Task: estimate the DFT (r2SCAN) result for Rb3K2IrO6 in #12.
Answer: states at Fermi level with spin-orbit coupling 0.27 per eV per atom

Task: estimate the r2SCAN with HSE06 band edges result for interstitial As in cristobalite-type BAsO4 in I-4.
Answer: transition level above valence band (+5/+3) 0.29 eV

Q: What does DFT (r2SCAN) give for Ir-193 Moessbauer spectrometry of BaIr2Ga2B in #123?
A: The quadrupole splitting (Ir) is 3.22 mm/s, the field gradient Vzz (Ir) is 20.8 ×10²¹ V/m² and the field gradient's asymmetry (Ir) is 0.16.

Task: estimate the r2SCAN+rVV10 with HSE06 band edges result for the stannite Cu2CdGeTe4 (110)/tetragonal Pb2ZrTiO6 (100) [perovskite (110)] heterojunction.
Answer: valence offset (film less substrate) 2.18 eV and conduction offset (film less substrate) -0.48 eV

Task: estimate the r2SCAN+rVV10 result for Ir-193 Moessbauer spectrometry of BaCa2Ir in #63.
Answer: quadrupole splitting (Ir) -2.23 mm/s, field gradient Vzz (Ir) -14.0 ×10²¹ V/m² and field gradient's asymmetry (Ir) 0.46

Q: What does DFT (r2SCAN) give for KBa4F10 in #87?
A: The spin wave stiffness is 500 meV Å² and the exchange stiffness is 0.67 pJ/m.

Q: What does r2SCAN+rVV10 give for Ba4AuAsO in #63?
A: The field gradient Vzz (Au) is 35.9 ×10²¹ V/m², the field gradient's asymmetry (Au) is 0.13, the quadrupole coupling size (Au) is 474 MHz and the highest NQR line (Au) is 238 MHz.

Q: What does r2SCAN+rVV10 give for Sr8PdCu2 in #12?
A: The states at Fermi level is 0.79 per eV per atom and the unenhanced Sommerfeld coefficient is 20.4 mJ/(mol K²).

Task: estimate the DFT (r2SCAN) result for LaCu6 in #14.
Answer: universal anisotropy index 0.56

Task: estimate the r2SCAN+rVV10 result for Cu2HgSiTe3S in #8.
Answer: quadrupole coupling size (Hg) 180 MHz and highest NQR line (Hg) 94.4 MHz

Q: What does DFT (r2SCAN) give for NaHg2AcF8 in #10?
A: The quadrupole coupling size (Hg) is 112 MHz and the highest NQR line (Hg) is 57.1 MHz.

Q: What does DFT (r2SCAN) give for AlAsO4 in #82 (600 K)?
A: The lattice thermal conductivity (a) is 7.6 W/(m K), the lattice thermal conductivity (b) is 7.6 W/(m K) and the lattice thermal conductivity (c) is 4.7 W/(m K).

Task: estimate the DFT (r2SCAN) result for Y5ScAl3 in #189.
Answer: mean Bader charge (Y) 1.20 e, mean Bader charge (Sc) 0.89 e and mean Bader charge (Al) -2.30 e

Task: estimate the DFT (r2SCAN) result for Rb6HgO4 in P63mc.
Answer: field gradient Vzz (Hg) -5.85 ×10²¹ V/m², field gradient's asymmetry (Hg) 0.00, quadrupole coupling size (Hg) 54.8 MHz and highest NQR line (Hg) 27.4 MHz

Task: estimate the DFT (r2SCAN) result for the 197Au Mössbauer spectrum of Y6Ir5Au in Immm.
Answer: quadrupole splitting (Au) -0.25 mm/s, field gradient Vzz (Au) -2.26 ×10²¹ V/m² and field gradient's asymmetry (Au) 0.47

Q: What does DFT (r2SCAN) give for V2PtGe in #123?
A: The energy above hull is 34 meV/atom.